formula; symmetry; case; method; result
bare InP(110) surface; -; "surface In atom (bonded to 3 P, and to As of the adsorbate; 0.5 Å below the adsorbate-free surface's top heavy atom) beside intact adsorbed AsH3, adsorbed at an areal density of 0.68/nm²"; r²SCAN+rVV10; "indium–phosphorus bond length 2.53 angstrom; d(In–As_ads) 2.87 angstrom"
indium arsenide (InAs); F4̄3m; (100) biaxial tension, equal in-plane strains, zero out-of-plane normal stress; r²SCAN; "normal stress σ along the in-plane [010] direction at the highest point of the stress-strain curve (σ > 0 in tension) 8.58 GPa; normal stress σ acting in the plane at 90° to [010], at the highest point of the stress-strain curve (σ > 0 in tension) 8.58 GPa; smallest indium–arsenic separation at maximum stress between atoms that were neighbours at zero strain 2.82 angstrom; maximum In–As bond length at peak stress (bonds as defined in the unstrained crystal) 2.82 angstrom"